Task: estimate the ωB97M-V/SMD//B3LYP-D4 with no outer waters and a literature proton hydration energy result for the deprotonation of [Co(C2H4NO2)(H2O)4]²⁺ in water to give [Co(C2H4NO2)(OH)(H2O)3]⁺ and H⁺ (ligand, in any protonation state: glycinate) (remark: this method missed its lab check; the method's mean absolute error on like measurements is 4.1 log units).
Answer: pKa value at 25 °C -1.4 and standard Gibbs free energy change for the reaction at 25 °C -8.1 kJ mol⁻¹

Task: estimate the r2SCAN on HSE06 geometries result for the complex formed by an As dopant on a Si site and a B dopant on a C site in 4H-silicon carbide (4H polytype, charge +1, spin 1/2, on the quasi-cubic site of C and the quasi-cubic site of Si, about C1 symmetry, nucleus: B with 3 Si at 1.93 to 2.00 Å and 1 As at 1.94 Å, part of the defect and with the most spin) (remark: probably depends on the cell's size).
Answer: CQ(¹¹B) -1.42 MHz and spin-up minus spin-down electron count in the atom's Voronoi cell 0.246 electrons

Task: estimate the PBEsol result for polar Pca2₁ HfO2 with cation-site fractions of 6.25% Sr and 12.5% Nb (fully relaxed, one Hf26Nb4Sr2O64 special quasirandom structure (SQS), single-domain, x_1 along the long axis and x_3 along P, with P referenced to fluorite) (remark: not checked against measurements).
Answer: elastic stiffness constant C44 78 GPa, elastic stiffness constant C55 73 GPa and elastic stiffness constant C66 109 GPa

Q: What does LAK on r2SCAN geometries give for an In atom (bonded to 6 O; 3.52 Å from the defect) at an O vacancy holding two H (charge 0; as two H on metals; the missing O was bonded to 2 In and 2 Ga; nearest metals Ga at 2.0 Å, Ga at 2.0 Å, In at 2.6 Å, In at 2.6 Å and Ga at 3.5 Å) in amorphous In-Ga oxide (In:Ga = 2:1) (remark: such values missed their lab check, which had only other elements; a learned potential made the glass)?
A: The ¹¹⁵In nuclear quadrupole coupling constant (C_Q) is -250 MHz.

Q: What does transition-state theory on r2SCAN+rVV10 give for the reaction Si-N + H2 → Si-H + H-N of one molecule with one Si-N bond in amorphous phase of Hf2Si2O5N2 (at one 1.68 Å bond picked as typical, with the attacked Si bonded to 2 O and 2 N, and the leaving N to 2 Si and 1 Hf at angles of 126° and 134° to the bond) (remark: not checked against measurements; a learned potential made the glass; may be several orders of magnitude too high; the search is unsure in glasses with a metal; the attacked bond doesn't fully break; a higher saddle may lie on the way; no tunnelling or back reaction)?
A: The intrinsic rate constant at 25 °C with the molecule in place at the bond (log10 of the value in s⁻¹) is -17.9 and the reaction rate per bond at 25 °C in equilibrium with a gas reservoir at 1 bar (log10 of the value in s⁻¹) is -40.4.

Q: What does HSE06 give for an O vacancy defect near the interface of an amorphous SiO2 film with a β-Ga2O3(-201) substrate (distance to interface 2 = 5.8 Å, in a-SiO2, Si coordination number 2) (remark: one site in one model; this method missed its lab check)?
A: The one third of the trace of the 29Si hyperfine tensor A, atom with the most spin, charge state +1 is -1142.9 MHz.

Q: What does HISS give for an S-vacancy–2F complex near the interface of an amorphous HfO2 overlayer on monolayer MoS2 (within 1L MoS2, 1.5 Å away from interface no. 1) (remark: one site in one model; one charge is only metastable; includes a wider rearrangement of the stack; the same calculation in HSE06 missed its lab check)?
A: The defect level (+1/0) above the valence band edge of monolayer MoS2 is -0.78 eV.

Q: What does transition-state theory on RPBE with r2SCAN+rVV10's prefactor give for a single Ti adatom on 1.5% biaxially tensile-strained Cu(110) (remark: not checked against measurements; the adatom is metastable, as it's lower once it enters or rearranges the surface)?
A: The jump rate per path along the easiest diffusion direction at 25 °C is 2.9e+09 s⁻¹, the jump rate per path along the easiest diffusion direction at 100 °C is 1.1e+10 s⁻¹ and the jump rate per path along the easiest diffusion direction at 250 °C is 5.4e+10 s⁻¹.